orthorhombic BiCaIO2 (Cmcm, No. 63) / r²SCAN / magnetic moment 0.0 μ_B/atom
PtPb (P63/mmc) / r²SCAN / magnetic moment 0.0 μ_B/atom
tetragonal F5H4K (I-42m, No. 121) / r2SCAN+rVV10 / magnetic moment 0.0 μ_B/atom
Li3YI6 (P31m) / r2SCAN+rVV10 / magnetic moment 0.0 μ_B/atom
YLF (YLF) / r²SCAN / magnetic moment 0.0 μ_B/atom
orthorhombic AgCa2Si (Imma, No. 74) / r²SCAN / magnetic moment 0.0 μ_B/atom
rhombohedral AgCl2Rb (R-3m, No. 166) / r2SCAN+rVV10 / magnetic moment 0.0 μ_B/atom
rhombohedral Ce4Li2N4Se3 (R-3m, No. 166) / r2SCAN+rVV10 / magnetic moment 0.0 μ_B/atom
Ta5Si2Sb (I4/mcm) / r2SCAN+rVV10 / magnetic moment 0.0 μ_B/atom
monoclinic In2TiO5 (indium titanate) (C2/m, No. 12) / r²SCAN / magnetic moment 0.0 μ_B/atom
FeOCl-type titanium nitride iodide / r2SCAN+D4 / magnetic moment 0.0 μ_B/atom
orthorhombic KVO2(OH)2 (potassium dihydrogen vanadate) (Fdd2, No. 43) / HSE06 / magnetic moment 0.0 μ_B/atom
ZnGe3AsF (Imma) / r²SCAN / magnetic moment 0.0 μ_B/atom
rhombohedral F6GaTl (R-3, No. 148) / r2SCAN+rVV10 / magnetic moment 0.0 μ_B/atom
sulvanite-type copper niobium sulfide / HSE06+D3 / magnetic moment 0.0 μ_B/atom
trigonal SeTeTi (P3m1, No. 156) / rev-vdW-DF2 / magnetic moment 0.0 μ_B/atom